Simulation summary

According to PBEsol, a (001)-oriented Fe<sub>2</sub>Al<sub>3</sub> surface (I4/mmm) (21.4 Å film) has a vacuum work function of 3.27 eV. According to PET-OMAD-S (machine-learned potential), a neutral S-site vacancy (V<sub>S</sub>) (site 4 of 4) in ZrW<sub>2</sub>MoS<sub>8</sub> (Cm) (24-atom cell, from the pure elements) (remark: doubtful: it includes the strain energy of another functional's geometry) has a formation energy of 2.23 eV. At the PBEsol level, a (010)-oriented MgPtPd<sub>4</sub> surface (Cmmm) (17.4 Å film) shows a density of electronic states g(E) within roughly 0.2 eV on either side of the Fermi level of 1.083 states/eV per atom. According to r2SCAN, a neutral In vacancy (site 2 of 2) in PtPd12In3 (P4/mmm) (32-atom cell) has a density of electronic states g(E) within roughly 0.4 eV on either side of the Fermi level of 1.021 states/eV per atom. According to HSE06, a (100)-oriented CaNiPN surface (P4/nmm) (5.4 Å film) (remark: doubtful: it includes the strain energy of another functional's geometry) has a γ<sub>surf</sub> of 1.25 J/m2. At the mBEEF level, Ti2Ru4PtAl3 (Cm) shows a density of electronic states g(E) within roughly 0.4 eV on either side of the Fermi level of 0.351 states/eV per atom. At the r2SCAN level, a Pt-on-Pd substitution (Pt<sub>Pd</sub>) in BaPd<sub>2</sub>Al<sub>9</sub> (P6/mmm) (1 in 4) shows a density of electronic states g(E) within roughly 0.4 eV on either side of the Fermi level of 0.337 states/eV per atom. According to HSE06, the (10-10) surface of Ag3In (P63/mmc) (10.2 Å film) has a computed VBM–CBM gap of 0.00 eV.